First-principles data

CdSe3TeZn3 in P3m1, no. 156, uniaxial [11-20] strain of +1.5% / optPBE-vdW / volume: 27.0 Å³ per atom